GeO2 [Fddd]
functional: DFT (PBEsol)
arithmetic mean of the Voigt and Reuss shear moduli: 89.79 GPa
modulus of elasticity (Hill average): 231.3 GPa
c11: 346.7 GPa
c12: 85.11 GPa
c13: 130.2 GPa
c33: 255.6 GPa
experiment: GeO2 (amorphous): Young's modulus = 43 GPa; GeO2 (tetragonal, P42/mnm): shear modulus = 150 GPa (isotropic average)

VFeO3 [R3c]
functional: PET-OMat-S (machine-learned potential)
arithmetic mean of the Voigt and Reuss shear moduli: 76.11 GPa
modulus of elasticity (Hill average): 200.6 GPa
excess enthalpy over a mechanical mixture of R-3c Fe2O3 and R-3c V2O3: -3.769 meV per atom
Poisson's ratio (Voigt–Reuss–Hill average): 0.318
longitudinal sound velocity vl (polycrystalline): 7.681 km/s
polycrystalline transverse sound velocity: 3.968 km/s

Cd5SSe4 [R3m]
functional: PET-OMAD-S (machine-learned potential)
arithmetic mean of the Voigt and Reuss shear moduli: 14.81 GPa
modulus of elasticity (Hill average): 40.62 GPa
c11: 77.18 GPa
c12: 42.51 GPa
c13: 37.77 GPa
c33: 82.84 GPa

Ga7As5Sb2 [I-4m2, tetragonal]
functional: DFT (PBEsol)
arithmetic mean of the Voigt and Reuss shear moduli: 37.99 GPa
modulus of elasticity (Hill average): 94.81 GPa
c11: 119.5 GPa
c12: 23.96 GPa
c13: 44.70 GPa
c33: 97.79 GPa